Task: estimate the ωB97M-V//r²SCAN+rVV10 result for the etch step CH3F(g) → CH3 (on 1 O) + F (on 1 Al) (CH3F breaking its C-F bond) on bare α-Al2O3(0001) (1.37 nm² cell) (remark: not checked against measurements).
Answer: activation barrier (from the adsorbed state) 1.37 eV, transition-state energy (relative to the separated reactants) 0.33 eV and reverse barrier 2.22 eV